Cl1 H1 O1 Sr1 (C2/m, monoclinic) by DFT-HSE06 -> smallest separation between any strontium atom and another atom 2.474 Å